Simulation summary

[HSE06 ΔSCF on r2SCAN+rVV10 geometries] H-terminated Si(100)-(2×1) (one H per dimer atom), F atom (in C4F5; bonded to C; F-C 1.31 Å; one of 4 alike) of reacted hexafluorobutadiene (split into C4F5 (on Si) and F (on Si)), surface coverage 0.85 nm⁻² (remark: not checked against measurements; other products may be lower): E_B(F 1s) − E_B(F 1s of gaseous C4F6, site bonded to C at 1.31 Å) = -1.97 eV
[ωB97M-V/SMD//B3LYP-D4 with 12 explicit outer waters] aqueous [NiF3(H2O)3], octahedral, doublet: net IAO charge on the outer-sphere waters = 0.22 e
[DFT (LDA)] polar orthorhombic (Pca21) HfO2 with Ce on 9.38% of the cation sites, stress-free, one quasi-random Hf29Ce3O64 cell, uniform polarization reversal with the polar and spacer layers swapping roles (remark: not checked against measurements): energy difference between the reversed and initial states at fixed dopant positions = -0.1 meV per formula unit, half the switched polarization along c = 52.1 μC/cm²
[ωB97M-V//ωB97X-D3(BJ)] gaseous BCl(NHtBu), name: (tert-butylamido)chloroboron (remark: not checked against measurements): IE_ad = 6.11 eV
[rev-vdW-DF2 on r2SCAN+rVV10 geometries] amorphous hydrogenated silicon carbide (a-SiC:H) containing 42 at.% hydrogen (Si40C44H60 model), reaction Si-C + H2O → Si-OH + H-C of one molecule with one Si-C bond, at a representative 1.9 Å Si–C bond, with the attacked Si coordinated by 4 C, and the leaving C by 2 H and 2 Si at 106°, 108° and 109° to that bond (remark: the same calculation in r2SCAN+rVV10 missed its lab check on reaction energies; the glass is a bond-switching model): reaction energy ΔE referenced to the isolated molecule and the bare glass, negative if favorable = 0.90 eV
[PBE0-D3(BJ)//ωB97X-D3(BJ)] process WO2I2(g) + e⁻ → WOI2(g) + O⁺(g) + 2e⁻ (remark: not checked against measurements): thermodynamic threshold energy at 0 K = 20.65 eV
[r2SCAN+rVV10] amorphous HfO2 with 6.7 OH per nm², reaction butanal → C4H7O* + H* (as an enolate), 1.19 nm² cell (remark: one patch of a glass that a learned potential made): QTAIM charge of the reacting Hf atom at the transition state = 2.74 e, QTAIM charge of the reacting C atom at the transition state = -0.17 e, QTAIM charge of the reacting H atom at the transition state = 0.44 e
[ωB97M-V//ωB97X-D3(BJ)] NbBr3 + Br channel of gas-phase NbBr4 dissociation (remark: not checked against measurements): bond dissociation energy at 0 K = 3.32 eV